r2SCAN+rVV10 with HSE06 band edges predicts that tetragonal BaHfN2 (001) covered by face-centered cubic Pd (100) (remark: this method failed a lab check: a barrier's change between two metals on one substrate) has an n-SBH of 1.12 eV and a p-SBH of 1.02 eV.
HSE06 + SOC predicts that the ZnTe0.875S0.125–Cd0.875Mg0.125S0.6875Se0.3125 heterointerface, (001) orientation, at the in-plane lattice constant of InP has a CBM of Cd0.875Mg0.125S0.6875Se0.3125 relative to ZnTe0.875S0.125 of -1.19 eV, a VBM of ZnTe0.875S0.125 relative to Cd0.875Mg0.125S0.6875Se0.3125 of 1.26 eV, a theoretical band gap of ZnTe0.875S0.125 of 1.95 eV and a theoretical band gap of Cd0.875Mg0.125S0.6875Se0.3125 of 2.02 eV.